DFT results

When the (11-20) surface of BaIr2PdGa4 [R-3m] (8.5 Å film) is calculated with r²SCAN, the WF is 3.9 eV. We ran LDA on Pt replacing Ni (Pt_Ni) in VNi3Se4 [P-43m, No. 215] (1 in 12) and found that its DOS near EF (about ±0.4 eV) is 0.840 states/eV per atom. We ran PBEsol+D3 on a wurtzite LiBr(10-10) slab [P63mc, No. 186] (7.2 Å film) and found that its ionization potential is 7.2 eV. When an YScPd2(110) slab [P4/mmm, No. 123] (4.7 Å film) is calculated with LDA (remark: doubtful), the DOS near EF (about ±0.2 eV) is 0.835 states/eV per atom. We ran PBEsol on Se replacing As (Se_As) in La2AsSb [R-3m, No. 166] (1 in 7) (remark: doubtful: the average over energy may be far from the value at the Fermi level itself, and can even change the other way) and found that its DOS near EF (about ±0.4 eV) is 0.195 states/eV per atom. We ran r²SCAN on Ba2CuH6 [I4/mmm, No. 139] and found that its V/N is 13 Å³/atom. When a Li2SrGeS4(100) slab [I-42m, No. 121] (6.5 Å film) is calculated with PBEsol, the electron affinity χ is 3.7 eV. When a neutral Nb monovacancy (V_Nb) in Ta2NbO6 [P42/mnm, No. 136] (36-atom cell) is calculated with r²SCAN, the mean radial shift ⟨Δr⟩ of the defect's first neighbours (negative if inward) is 0.092 Å and the displacement d_max of the most displaced host atom is 0.117 Å.